Calculated properties

| compound | case | theory | remark | result |
|---|---|---|---|---|
| the reaction CH2CNHCH2* → CH2CNHCH* + H* on Ni(111) | - | harmonic transition-state theory on RPBE//rev-vdW-DF2 | - | lg(k_fwd/s⁻¹) at 200 °C 8.2; lg(k_fwd/s⁻¹) at 300 °C 9.1; lg(k_fwd/s⁻¹) at 400 °C 9.8; log10 of the reverse rate constant in s⁻¹ at 300 °C, per site at unit coverages 7.9 |
| ZnSe (F-43m) with P replacing 3.12% of the Se atoms (6.9×10²⁰ cm⁻³) | periodic charge-neutral doping, pristine r2SCAN lattice constants, SOC not included | r2SCAN | the same calculation in HSE06 missed its lab check | Burstein–Moss shift ΔEBM (undoped host, rigid bands, same hole concentration) 0.272 eV; optical effective mass of the undoped host at the same hole concentration in the rigid-band approximation 0.695 m₀; rigid-band unscreened plasma energy of the pristine host at equal hole density 1.17 eV |
| fluorinated wurtzite-phase ZnO(10-10) carrying 11.9 F/nm² | O atom (bonded to C, and to Zn of the surface; accepting an H bond from O) of intact adsorbed hexafluoroacetylacetone (enol), 0.75 nm⁻² coverage | HSE06 ΔSCF on r2SCAN+rVV10 geometries | its lab check passed, but had no case like this; the surface is metastable, as it has a lower form; at best metastable, as a reacted form is lower; a bond of the surface opens; less sure, as electrons probably drifted into a level that the hole pulls down | O 1s binding energy (referenced to the vacuum level of the adsorbate-free surface, calibrated to one measured line) 539.52 eV; O 1s CLS relative to the substrate component 2.28 eV |
| a free-standing (-111) film of 6 cation layers cut from monoclinic (P21/c) Hf0.5Zr0.5O2 | Hf and Zr in alternate planes, with 2 H2O taken up on each face, doped with 1 La for Hf and 1 interstitial H per 44 Å² cell, dopants in the outermost cation layer at the face with the higher vacuum level before doping | r2SCAN+rVV10 | not checked against measurements; sensitive to the arrangement of H | mean Δ bond vector, doped vs undoped, cation layer 1 from the face with the higher undoped vacuum level 0.36 Å; mean Δ bond vector, doped vs undoped, cation layer 2 from the face with the higher undoped vacuum level 0.06 Å; mean Δ bond vector, doped vs undoped, cation layer 3 from the face with the higher undoped vacuum level 0.02 Å; mean Δ bond vector, doped vs undoped, cation layer 4 from the face with the higher undoped vacuum level 0.00 Å; mean Δ bond vector, doped vs undoped, cation layer 5 from the face with the higher undoped vacuum level 0.00 Å; mean Δ bond vector, doped vs undoped, cation layer 6 from the face with the higher undoped vacuum level 0.01 Å |
| hydrogen-terminated silicon (100) in the 2×1 reconstruction (one H at each end of every dimer) | one impact of a neutral 25 eV Kr atom, normal incidence aimed 1.92 Å from one Si and 0.14 Å from another, these lying 1.2 Å and 2.5 Å below the top respectively, slab at 0 K | r2SCAN | not checked against measurements; the slab is thin for this impact; not converged with the k-mesh; a longer run might end differently; one trajectory, not a mean | energy of the relaxed slab containing the Kr, plus the ejecta at rest, minus that of the untouched slab and the free projectile 10.01 eV |
| CdI2-type HfS₂ | Cr interstitial | HSE06 | this charge state isn't settled | shortest Cr–S bond length, q = +1 2.55 Å |
| amorphous multicomponent oxide with In, Ga and Zn cations in a mole ratio of 1:4:1 | O atom (bonded to 3 Ga; 2.90 Å from the defect) at an O vacancy holding one H (charge +1; as H on metal; the missing O was bonded to 1 In, 1 Ga and 1 Zn; nearest metals Ga at 2.1 Å, Zn at 2.1 Å, In at 2.7 Å, Ga at 2.7 Å and Zn at 3.1 Å) | LAK on r2SCAN geometries | such values missed their lab check; a learned potential made the glass; the sign means little, as η is near 1 | ¹⁷O C_Q 3.81 MHz |
| a shorted capacitor of wurtzite Al0.75Y0.25N (0001) between Zr(0001) electrodes | 8 cation planes thick, ordered alloy with zigzag chains of the rarer cation, hcp Zr strained to fit the film, single domain | LDA on r2SCAN+rVV10 geometries | the same calculation in HSE06 missed its lab check; an interface reacted; a band edge is near the Fermi level in r2SCAN+rVV10, so carriers may spill into the film | n-type Schottky barrier with polarisation pointing away from the interface 0.05 eV; Φn (P pointing toward the interface) 1.15 eV; hole Schottky barrier height with polarization pointing away from the interface 2.73 eV; p-type Schottky barrier with polarisation pointing towards the interface 1.62 eV |